Calculated properties

## L10 CoPt, Co-site Be (Be_{Co}), 1/16 substitution
HSE06 results
remark: doubtful: it includes the strain energy of another functional's geometry
energy of substitution: -0.61 eV

## Be2HgZn3Te6 [#8], Te-site S (S_{Te}) (site 6 of 6), 1/18 substitution
r2SCAN results
energy of substitution: -0.55 eV

## Mo3B2 [#127], Mo-site Pd (Pd_{Mo}) (6-fold site), 1/18 substitution
PBEsol results
energy of substitution: 1.71 eV

## Ca5Zn3 [#69], Zn-site Ni (Ni_{Zn}) (8-fold site), 1/12 substitution
PET-OMat-S (machine-learned potential) results
energy of substitution: 0.55 eV

## Hf2TiC3 [#164], C-site P (P_{C}) (site 3 of 4), 1/24 substitution
r²SCAN+SOC results
remark: doubtful: it includes the strain energy of another functional's geometry
energy of substitution: 0.98 eV

## A15 Cr3Rh, Rh-site Ni (Ni_{Rh}), 1/8 substitution
r2SCAN results
energy of substitution: -0.01 eV

## Mg4La2PtCu [Amm2], Mn substituting for Cu, 1 in 4
HSE06 results
remark: doubtful: it includes the strain energy of another functional's geometry
energy of substitution: 3.34 eV

## Ta2Nb2MoSe10 [Cm], Sb substituting for Se (site 8 of 10), 1 in 30
r²SCAN+D3(BJ) results
energy of substitution: 2.16 eV

## Ru5PdGa6 [#12], Ga-site Zn (Zn_{Ga}) (next to 6 Ga, 1 Pd and 7 Ru), 1/12 substitution
PET-OMat-S (machine-learned potential) results
energy of substitution: 0.68 eV

## RhCu2 [#164], Rh-site Co (Co_{Rh}), 1/9 substitution
r2SCAN results
energy of substitution: -0.01 eV

## mitrofanovite Pt3Te4 [R-3m], Li substituting for Pt (next to 3 Pt and 3 Te), 1 in 12
r²SCAN+SOC results
remark: doubtful: it includes the strain energy of another functional's geometry
energy of substitution: 0.68 eV

## HfRuGe [#9], Ge-site As (As_{Ge}) (next to 3 Hf and 6 Ru), 1/12 substitution
BEEF-vdW results
remark: doubtful: it includes the strain energy of another functional's geometry
energy of substitution: -0.05 eV

## Mo5Si3 [#15], Mo-site Hf (Hf_{Mo}) (15-fold site), 1/20 substitution
rev-vdW-DF2 results
remark: doubtful: it includes the strain energy of another functional's geometry
energy of substitution: -0.93 eV

## AuCoS2 [#13], Au-site Hg (Hg_{Au}), 1/8 substitution
PET-MAD-S 1.6+D3(BJ) (machine-learned potential) results
energy of substitution: 0.11 eV

## NiCu2Al2 [#166], Ni-site Li (Li_{Ni}), 1/7 substitution
r2SCAN results
energy of substitution: -0.31 eV

## Nb5Se4 [I4/m], Br substituting for Se, 1 in 12
LDA results
remark: doubtful: it includes the strain energy of another functional's geometry
energy of substitution: 1.21 eV

## Sr2Fe3O3Se2 [#55], Se-site As (As_{Se}), 1/8 substitution
r2SCAN results
energy of substitution: 1.13 eV

## Y8Bi3SbTe4 [R-3m], S substituting for Te (site 1 of 2), 1 in 8
LDA results
remark: doubtful: it includes the strain energy of another functional's geometry
energy of substitution: -0.93 eV

## HfZrN2 [#59], Hf-site Nb (Nb_{Hf}), 1/8 substitution
PET-OMAD-S (machine-learned potential) results
energy of substitution: 1.10 eV

## Sr4In2N [#141], N-site B (B_{N}), 1/4 substitution
LDA results
remark: doubtful: it includes the strain energy of another functional's geometry
energy of substitution: 5.68 eV

## TiSnSe4 [#164], Sn-site Sb (Sb_{Sn}), 1/6 substitution
r²SCAN+D3(BJ) results
energy of substitution: 0.89 eV

## C15 PuPt2, Pt-site Al (Al_{Pt}), 1/16 substitution
PET-OMat-S (machine-learned potential) results
energy of substitution: -0.75 eV

## ε-W2C, C-site Br (Br_{C}) (site 1 of 2), 1/9 substitution
r2SCAN results
energy of substitution: 7.62 eV

## Zr6PtPd [#200], Zr-site Ti (Ti_{Zr}), 1/24 substitution
r²SCAN+SOC results
remark: doubtful: it includes the strain energy of another functional's geometry
energy of substitution: 0.08 eV

## Ti2TaNbC4 [#139], C-site Si (Si_{C}) (next to 2 Nb, 2 Ta and 2 Ti), 1/16 substitution
r2SCAN results
energy of substitution: 4.10 eV

## Ba3CaFe2O9 [P-3m1], In substituting for Fe, 1 in 4
PBEsol results
energy of substitution: 2.33 eV

## Ba4La3YTe8 [#166], Ba-site Sr (Sr_{Ba}) (site 1 of 2), 1/8 substitution
PET-OMat-S (machine-learned potential) results
energy of substitution: 0.30 eV

## BaCa2Mg [#123], Mg-site In (In_{Mg}), 1/8 substitution
HSE06 results
energy of substitution: -0.94 eV

## Be2Nb3 [#127], Nb-site vanadium (12-fold site), 1/18 substitution
PBEsol results
energy of substitution: 0.28 eV

## CaFe4Sb12 [Im-3], Cd substituting for Sb, 1 in 24
r2SCAN results
remark: doubtful: the cells may be in different spin or electronic states, so their differences needn't come from the stated change
energy of substitution: 0.95 eV

## Hf3Ta2S3Se7 [#156], Se-site Cl (Cl_{Se}) (site 4 of 7), 1/21 substitution
HSE06+D3(BJ) results
energy of substitution: -0.42 eV

## GaAl7P8 [#111], Al-site Si (Si_{Al}) (site 2 of 4), 1/14 substitution
PBEsol results
energy of substitution: 1.48 eV